Calculations on the O⁺ + Mn + 2e⁻ channel in the electron ionization of gas-phase MnO with PBE0-D3(BJ)//ωB97X-D3(BJ) (remark: not checked against measurements) yield a thermodynamic threshold (T = 0 K) of 17.80 eV.
With CCSD(T)//ωB97X-D3(BJ), we obtain for the CF3OCH2 + H⁺ + 2e⁻ channel in the electron ionization of gas-phase CF3OCH3 (parent molecule: methyl trifluoromethyl ether) a thermodynamic threshold (T = 0 K) of 17.88 eV.
With ωB97M-V//ωB97X-D3(BJ), we obtain for the gas-phase dissociative ionization e⁻ + OsCp2 → OsCp + Cp⁺ + 2 e⁻ (remark: not checked against measurements; a structure keeps a stray imaginary mode) a thermodynamic threshold (T = 0 K) of 15.11 eV.
With PBE0-D3(BJ)//ωB97X-D3(BJ), we obtain for the gas-phase dissociative electron attachment e⁻ + BMe3(NCMe) → BMe2(NCMe) + CH3⁻ (NCMe: acetonitrile) (remark: not checked against measurements) a thermodynamic threshold (T = 0 K) of 2.53 eV.